SnGeSSe (Pm), 2D form, 1L; rVV10 (remark: doubtful); electron affinity (EA) 3.24 eV